Calculated properties

formula	symmetry	system	method	remark	CBM depth below vacuum [eV]	measured
Y2O3	Pccn	(010) surface, 18.2 Å film	PBE	-	1.80	Y2O3 (Ia-3): electron affinity 1.84 eV
zinc blende CdTe	-	(110)-oriented surface, 11.7 Å thick film	LDA	-	4.38	CdTe (F-43m): electron affinity 4.28 eV (p-type)
ordered Cs0.5Rb0.5I	-	slab cut parallel to the (11-20) plane, thickness ≈ 11 Å, indexed as {110} in the underlying cubic cell, Tl substituted for the outermost Rb	HSE06	-	1.61	-
ordered CdS0.5Se0.5	R3m, #160	(11-20)-oriented surface, 4.2 Å thick film	PBE	-	3.81	-
wurtzite SZn	-	(10-10)-oriented surface, 9.8 Å thick film	PBEsol	-	3.70	SZn (phase not stated): electron affinity 3.9 eV (300 K)
KS2Y	R-3m, #166	(11-20)-oriented surface, 8.1 Å thick film	SCAN	-	2.01	-
rhombohedral Cl3Cr	-	atomically thin sheet, 1L	LDA	-	5.10	-
rutile SnO2	P42/mnm	(100) surface, 7.2 Å film	PBEsol	-	6.39	SnO2 (P42/mnm): electron affinity 4.9 eV
Ga3TeSe2	-	sheet	PBE	-	3.89	-
α-cristobalite O2Si	P4_32_12, #96	(001)-oriented surface, 5.2 Å thick film	HSE06@PBE	-	3.68	O2Si (amorphous): electron affinity 0.9 eV (298 K)
CsI	-	slab cut parallel to the (110) plane, film thickness ~11 Å	r2SCAN+D4	-	1.28	-
ordered InSe0.5S0.5	C2/m, #12	atomically thin sheet, 1L	LDA	-	4.09	-
MgO	Fm-3m, #225	(001)-oriented surface, 17.0 Å thick film	HSE06@PBE	-	1.38	MgO (Fm-3m): electron affinity 1 eV
CNa	I4_1/acd, #142	(110)-oriented surface, 11.8 Å thick film	PBEsol	-	1.83	-
MgCdSe2	P3m1	(11-20) surface, 8.6 Å film	PBE+D3	-	3.95	-
AsGa4P2Sb	Cm, #8	(010)-oriented surface, 6.0 Å thick film	PBEsol	-	4.95	-
InGaS2	P63mc	sheet, 3 layers	HSE06@PBE	doubtful	4.88	-
ordered Sn0.5Ge0.5O2	P2_1/c, #14	(001)-oriented surface, 5.0 Å thick film	HSE06@PBE	-	6.37	-
Ga3In3Se4Te2	Cm, #8	atomically thin sheet, 1L	revTPSS	-	3.98	-
ordered InP0.5Sb0.5	P3m1, #156	(11-20)-oriented surface, 4.4 Å thick film	PBEsol	-	3.69	-
IOY	P4/nmm, #129	atomically thin sheet, 3 monolayers	PBE+D3(BJ)	-	2.79	-
ordered W0.5Mo0.5O3	Pmc2_1, #26	atomically thin sheet, 1L	rVV10	doubtful	7.59	-
InRbTe2	-	slab cut parallel to the (101) plane, film thickness ~8 Å	PBEsol	-	3.27	-
ordered Zn0.5Cd0.5Te	I-42d, #122	(110)-oriented surface, 4.5 Å thick film	PBEsol	-	3.25	-